compound	space group	case	theory	result
Cu1 Sc2 Ti1	P4/mmm, #123	uniaxial [001] strain of -0.5%	DFT (r2SCAN)	cell length a 3.118 Å; c lattice constant 7.765 Å; volumetric mass density 4.428 g/cc; nearest-neighbor distance averaged over all atoms 2.878 Å; shortest Sc–neighbor distance in the first coordination shell 2.815 Å; longest Sc bond length in the first coordination shell 3.118 Å
thortveitite-type Mg$_2$As$_2$O$_7$	-	-	DFT-PBEsol	conduction-band effective mass 0.40 m₀